Q: What does PBEsol give for the Σ51 (551)[1-10] symmetric tilt grain boundary in diamond-cubic Si (remark: from thin grains and few k-points, so it can be tenths of an eV off)?
A: The highest occupied level relative to the bulk valence band maximum is -0.03 eV and the lowest empty level relative to the bulk CBM is -0.11 eV.

Q: What does r2SCAN give for the Σ3 [1-10] (55-1)/(117) asymmetrical tilt grain boundary in diamond-structure carbon (remark: from thin grains and few k-points, so it can be tenths of an eV off; the two grains' band edges are offset, which narrows the gap; the boundary was relaxed in a higher electronic state)?
A: The highest occupied level relative to the bulk valence band maximum is -0.06 eV and the lowest empty level relative to the bulk CBM is -2.36 eV.